According to PW91, Ti₂ZrSnO₈ [No. 25] (P = 3 GPa) has a volume of 10.8 Å³/atom.
According to GGA-PBE, Ge₃Hf₃N₈ [No. 174] has an elastic constant C13 of 86.55 GPa, an elastic constant C33 of 265.8 GPa, an elastic constant C44 of 34.79 GPa, a Poisson's ratio (Hill average) of 0.373, a longitudinal speed of sound in a polycrystal of 5.267 km/s and a transverse speed of sound in a polycrystal of 2.370 km/s.